According to PET-MAD-S 1.6 (machine-learned potential), tetragonal GaSr2VO6 (P4/mmm) has a min. optical phonon freq. at Γ (imag. as negative) of -339.2 cm⁻¹.
At the PBE level, monoclinic Pb5Sn5S6Te4 (Cm) shows a formation energy per atom of -0.43 eV atom⁻¹.